First-principles data

Within rev-vdW-DF2, an ordered monolayer of the phosphonic acid C6H6F9O3P (R-PO(OH)2 → RPO3H* + H*, R = 1H,1H,2H,2H-perfluorohexyl, H* on a surface anion) on bare monoclinic ZrO2(-111) (3.38 molecules per nm², 3 per cell) (remark: this kind of calculation missed its lab check; such tilts were far too large) is found to have a mean tilt of the tails from the surface normal of 39.7 degrees.